1. TiHfPb2O6 (#160): PBEsol hole eff. mass (directional harmonic avg.) 0.589 m₀
2. Pd2Pt2GeSi3 (#6), (001) biaxial strain, ε_∥ = +2%, ε_⊥ = 0: PBE computed E_g 0.00 eV